Calculated properties

Task: estimate the r2SCAN+rVV10 result for polar orthorhombic (Pca21) ZrO2 with Ga on 12.5% of the cation sites and compensating vacancies on 3.12% of the O sites (clamped to the polar phase's (001) plane at +2% biaxial strain, in its own lowest orientation, one quasi-random Zr28Ga4O62 cell) (remark: the best-oriented polar phase is strongly distorted).
Answer: ECN of Ga 5.0, average bond length of Ga 1.959 angstrom, ECN of Zr 6.2, average bond length of Zr 2.133 angstrom, ECN of O 3.1 and average bond length of O 2.109 angstrom

Task: estimate the TASK result for an H interstitial near where Si₃N₄ meets the (11̄00) face of GaN (site in a-Si₃N₄ at 3.4 Å from interface no. 2, bound to 1 N in the +1 state and to 1 Si in the -1 state) (remark: one site in one model; shallow levels aren't counted).
Answer: equilibrium defect charge state across the full band gap of GaN 1 e

Q: What does one-shot HSE06 on r2SCAN+rVV10 orbitals and geometries give for a free-standing (101)-oriented anatase TiO₂ film (I41/amd, 6 cation layers thick) (bare 2×1 supercell of 39 Å² with 1 La substituting for Ti and 1 interstitial H, dopants in cation layer 2 from the surface) (remark: the same calculation in r2SCAN+rVV10 missed its lab check)?
A: The segregation energy E_seg relative to the centre of the film (negative if favourable) is 0.028 eV per La.

Task: estimate the DD-PBE0 on HSE06 geometries result for a N_O-Al_Si pair in tetragonal HfSiO₄ (I4₁/amd, No. 141) (charge +3, spin 1/2, about C1 symmetry, nucleus: Si with 4 O at 1.62 to 1.64 Å, 3.02 Å from the atom with the most spin).
Answer: Voronoi spin population of the atom 0.001 electrons